DFT results

[r2SCAN+U+rVV10] VO(SO4) (Cc), (001) surface (remark: may be polar): specific surface energy = 0.79 J m-2
[DFT (r2SCAN)] Ag3Zn2TaO6 (C2/m), (13-1) surface: specific surface energy = 0.73 J m-2